Computed values

According to GGA-PBEsol, BaSrCl₄ (11-20) (R-3m, no. 166) (slab thickness = 10.0 Å) has a surface energy of 0.27 J/m^2.

At the r²SCAN+SOC level, Sc₄BBi₂ (001) (I4/mmm, no. 139) (slab thickness = 22.4 Å) shows a surface energy of 0.53 J/m^2.

According to r²SCAN+SOC, the (11-20) surface of Ba2MgAu (R3m) (9.5 Å film) (remark: doubtful: it includes the strain energy of another functional's geometry) has a surface energy of 0.44 J/m^2.

At the MACE-MPA-0 (machine-learned potential) level, Ba₃Pd₂Ge₄ (110) (C2/m, no. 12) (slab thickness = 15.9 Å) shows a surface energy of 0.62 J/m^2.

According to r²SCAN+D3(BJ), CuGeO₃ (010) (P2₁/c, no. 14) (slab thickness = 6.8 Å) has a surface energy of 1.35 J/m^2.

According to MEAM (force field), the (001) surface of Pd2Al (Pnma) (11.7 Å film) has a surface energy of 1.67 J/m^2.

According to GGA-PBEsol, Sc₂NiGa (110) (P4/mmm, no. 123) (slab thickness = 6.8 Å) has a surface energy of 1.47 J/m^2.

At the rev-vdW-DF2 level, PbHfO₃ (110) (C2/m, no. 12) (slab thickness = 3.7 Å) (remark: doubtful: it includes the strain energy of another functional's geometry) shows a surface energy of 0.61 J/m^2.

According to BLYP, CuAu₅Sn₄ (110) (I4, no. 79) (slab thickness = 17.8 Å) (remark: doubtful: it includes the strain energy of another functional's geometry) has a surface energy of 0.26 J/m^2.

At the LDA level, Ca₃Cu₄Ga₄ (001) (I-43m, no. 217) (slab thickness = 11.1 Å) (remark: doubtful: it includes the strain energy of another functional's geometry) shows a surface energy of 1.38 J/m^2.

At the MACE-MPA-0 (machine-learned potential) level, alpha-NaVO₃ (110) (slab thickness = 13.8 Å) shows a surface energy of 0.33 J/m^2.

At the r²SCAN level, orthorhombic EuI₂ (010) (Pbca, no. 61) (slab thickness = 14.8 Å) shows a surface energy of 0.22 J/m^2.